When the Fe–In complex (Fe(i)–In(Si)) in Si (charge 0, spin 3/2, about C2v symmetry, nucleus: Fe with 9 Si at 2.42 to 2.81 Å and 1 In at 2.74 Å, part of the defect and with the most spin) is calculated with HSE06 (remark: transition-metal guests' couplings missed their lab check; the orbital term is left out, and may be large), the isotropic hyperfine constant a of iron-57 is -13.7 MHz and the anisotropic ⁵⁷Fe hyperfine coupling constant b (A∥ = a + 2b) is -2.22 MHz.
When a freestanding (111) thin film (t = 0.61 nm) of CoSi2 (space group Fm-3m) (6 atomic planes, both surfaces ending in Si 0.77 Å above the adjacent Co plane as cut, ordered N overlayer adsorbed on the upper surface at a coverage of 8.2 atoms nm⁻²) is calculated with RPBE on rescaled r2SCAN geometries (remark: this method missed its lab check on elements' work functions), the electron work function W, mean of the top and bottom sides is 5.33 eV.
When an O atom (bonded to 2 Ga and 1 Zn at 1.82 to 2.13 Å) in amorphous In-Ga-Zn oxide (In:Ga:Zn = 1:3:2) (defect-free, quenched sample 1) is calculated with HSE06 on r2SCAN geometries (remark: such values missed their lab check; a learned potential made the glass), the ¹⁷O quadrupolar coupling constant C_Q is 5.00 MHz.
We ran transition-state theory on optB88-vdW//r2SCAN+rVV10 on the reaction [C6H6N]* + HfCl4 → Cl* + [C6H6N]HfCl3 at a full inhibitor layer of aniline (bound by aniline + OH* → C6H6N* + H2O; 4.2 per nm²), less one molecule per cell, on Cu2O(100) slab with 5.6 bridge-bonded OH per nm² (native Cu oxide model) (10 Pa gas pressure, 1.43 nm² cell) (remark: not checked against measurements; a surface atom is drawn up, over an unknown barrier; from a constrained structure, not a true saddle; the products lie above the transition state; with estimated vibrations) and found that its log10 of the rate constant from the adsorbed state in s⁻¹ at 250 °C is 2.6.